First-principles data

compound & symmetry & system & theory & remark & result \\
\hline
OH-terminated amorphous SiO$_{2}$ (4.1 OH nm⁻²) & - & reaction [CH3O3S]* + Mo(CO)6 → [CH3O3S]Mo(CO)5* + CO at a full inhibitor layer of methanesulfonic acid (bound by MeSO3H + OH* → CH3SO3* + H2O; 3.4 per nm²), 1.45 nm² cell, gas at 10 Pa & transition-state theory on ωB97M-V//r²SCAN+rVV10 & not checked against measurements; one patch of a glass that a learned potential made; the slab has a lower form; with estimated vibrations & Arrhenius activation energy of the reaction from the adsorbed state (250 °C) 1.43 eV; log10 of the rate constant of the reaction from the adsorbed state in s⁻¹ (250 °C) -0.9; log10 of the reverse rate constant in s⁻¹ (250 °C) 7.4; Arrhenius activation energy of desorption of the gaseous product (250 °C) 0.10 eV; log10 of the rate constant of desorption of the gaseous product in s⁻¹ (250 °C) 12.6; log10 of the reaction probability per collision (250 °C) -11.8 \\
CoSi$_{2}$ & #225 & fluorite-type structure, in biaxial tension in (100), equal strains in the plane, free along its normal & RPBE & past the first instability in r2SCAN & mean in-plane true stress (at 14% biaxial strain) 23.0 GPa; mean in-plane true stress (at 16% biaxial strain) 24.7 GPa; mean in-plane true stress (at 18% biaxial strain) 26.1 GPa; mean in-plane true stress (at 20% biaxial strain) 27.0 GPa; mean in-plane true stress (at 22% biaxial strain) 27.6 GPa; mean in-plane true stress (at 24% biaxial strain) 27.7 GPa \\
the reaction Co(CH3N(CH2)CH2CH2N(CH3)CH3)* → Co* + CH3N(CH2)CH2CH2N(CH3)CH3* on Al/Co-terminated CoAl(110) & - & - & harmonic transition-state theory on r²SCAN+rVV10//rev-vdW-DF2 & the same calculation in rev-vdW-DF2 missed its lab check on barriers; the energy of spin polarization is rev-vdW-DF2's; the program warned about an electronic state; DFT didn't follow the whole path; the saddle is mainly another motion than the bond's breaking; the slab's lower magnetic state isn't used & log10 of the forward rate constant in s⁻¹ (200 °C) -5.2; log10 of the forward rate constant in s⁻¹ (300 °C) -1.9; log10 of the forward rate constant in s⁻¹ (400 °C) 0.4; log10 of the backward rate constant in s⁻¹ (300 °C, per site at unit coverages) 3.1 \\
the reaction Mo(C6H6)* → Mo(cyclo[CCHCHCHCHCH])* + H* on Si-terminated tetragonal MoSi2(112) & - & - & rev-vdW-DF2 & this method missed its lab check & activation barrier from the adsorbed reactant 1.92 eV \\
Heusler Ni$_{2}$CuSb & - & r2SCAN structure & PBEsol + Boltzmann transport with a constant relaxation time & the same calculation in r2SCAN missed its lab check on Hall coefficients for a constant mean free path; the lattice has imaginary phonons at 295 K in one or more functionals & ordinary weak-field Hall coefficient at 295 K (negative if electron-like) 0.309 ×10⁻¹⁰ m³/C \\
monoclinic HfO$_{2}$ & #14 & F–C complex (FO–CO), charge 0, spin 1/2, on the O site with 4 Hf at a mean 2.20 Å and the O site with 3 Hf at a mean 2.08 Å, about C1 symmetry, nucleus: O with 4 Hf at 2.13 to 2.27 Å, 2.75 Å from the atom with the most spin & DD-PBE0 on HSE06 geometries & this charge is never the stable one & isotropic ¹⁷O hyperfine coupling a -12.7 MHz; axial ¹⁷O hyperfine coupling b (A∥ = a + 2b) -5.72 MHz; net spin on the atom (in its Voronoi cell) 0.037 electrons \\
free-standing (101) slab of monoclinic (P21/c) ZrO$_{2}$ with 8 cation layers & - & bare & HSE06 on r²SCAN+rVV10 geometries & not checked against measurements & surface energy (mean of both faces) 1.57 J/m²; energy relative to the bulk monoclinic (P21/c) phase 510.0 meV per cation; magnitude of the difference between its faces' vacuum levels 0.01 eV \\
amorphous In-Zn oxide (In:Zn = 1:2) & - & O atom (bonded to 2 In and 1 Zn at 2.04 to 2.09 Å), defect-free, quenched sample 1 & LAK on r²SCAN geometries & such values missed their lab check; a learned potential made the glass & quadrupole coupling C_Q of ¹⁷O 4.20 MHz \\
hexagonal GaN & - & substitutional Si on the N site (SiN), net spin 1 μB at charge 0 and 0 μB at charge -1 & r2SCAN & such barriers missed their lab check, and real ones can be far lower & classical capture barrier from the configuration-coordinate curves (electron capture at charge 0) 0.18 eV; Marcus capture barrier (electron capture at charge 0) 0.21 eV; Marcus capture barrier (hole capture at charge -1) 0.37 eV \\
adsorbate-free Mo (110) facet & - & Cl atom (in Cl4Ta; bonded to Ta, and to Mo of the surface; one of 2 alike) of the adsorbed product of the step TaCl5 → TaCl4* + Cl*, coverage 0.89 per nm² & PBEsol ΔSCF on r²SCAN+rVV10 geometries & its lab check passed, but had no case like this; the product may have lower forms & core-level Cl 2p3/2 binding energy (from the Fermi level, calibrated to one measured line) 199.13 eV \\
amorphous GaZnO_x (Ga/Zn = 2/1) & - & O atom (bonded to 2 Ga and 1 Zn at 1.85 to 1.87 Å), defect-free, quenched sample 2 & r2SCAN & such values missed their lab check; a learned potential made the glass & quadrupole coupling C_Q of ¹⁷O 4.90 MHz; field-gradient asymmetry η 0.17 \\
the reaction cyclo[CH(O)CHCHCHCH]* + O* → cyclo[CCH(O)CHCHCH]* + OH* on Ru(10-15) & - & - & optB88-vdW//rev-vdW-DF2 & the same calculation in rev-vdW-DF2 missed its lab check & activation barrier from the separately adsorbed reactants 1.73 eV \\